DFT results

zirconium orthogermanate (R3̄m) by DFT-PBEsol → heat of formation -2.26 eV per atom
La₂Co₂Si (R3̄m) by DFT (LDA) → heat of formation -0.36 eV per atom
CdHgZn₃O₅ (R3m) by MACE-MPA-0 (machine-learned potential) → heat of formation -1.18 eV per atom
V4Ir4Zn3Cu (I4mm) by DFT-r2SCAN → heat of formation -0.43 eV per atom
V3Nb5 (P4/mmm) by RPA@r²SCAN → heat of formation 0.04 eV per atom
BiScCl6 (R-3) by DFT-PBEsol → heat of formation -1.59 eV per atom
Hf₅AlRh₄ (P4/mmm) by PET-OMat-S (machine-learned potential) → heat of formation -0.72 eV per atom
MnAu₂In (Pmmm) by MACE-MPA-0 (machine-learned potential) → heat of formation -0.07 eV per atom
Al5PtPd2 (I4/mmm) by DFT-HSE06 → heat of formation -0.80 eV per atom
Sr₂CuNiO₃Se (P4/nmm) by DFT-PBEsol → heat of formation -1.69 eV per atom
NaNi₂Ga (P6₃/mmc) by SevenNet-l3i5 (machine-learned potential) → heat of formation -0.12 eV per atom
CdCu₂ZnO₄ (Imm2) by rev-vdW-DF2 → heat of formation -0.78 eV per atom